crystal, space group, case, theory, result
Ru-Co-Ni compound Ru2Co2Ni, P2/m, ε_biax = -3% in the (001) plane, CHGNet 0.3.0 (machine-learned potential), energy relative to the unstrained structure 30.35 meV per atom; mean in-plane normal stress in the tension-positive convention -13.97 GPa
BeHgZnTe3 (beryllium mercury zinc telluride), Imm2, -, HSE06, theoretical bandgap energy 1.64 eV
Au2HgSiSe2Te2, Fmm2, -, PBEsol+D3(BJ), theoretical bandgap energy 0.00 eV
tetragonal BaO2, -, -, SCAN0, theoretical bandgap energy 4.82 eV
V8Au, I4/mmm, -2% biaxial strain in the (001) plane, r2SCAN, wavenumber of the lowest-lying optical phonon at the Brillouin zone centre (negative if imaginary) 127.6 1/cm
CsLi5Bi2, P3m1, -, PET-OMat-S+D3(BJ) (machine-learned potential), wavenumber of the lowest-lying optical phonon at the Brillouin zone centre (negative if imaginary) 24.24 1/cm
Sn2Si3Ge3, Cm, -, PBEsol, average volume per atom 24.3 Å^3/atom
Ca-La-Zn compound CaLa2Zn, P4mm, -, PBEsol, average volume per atom 30.0 Å^3/atom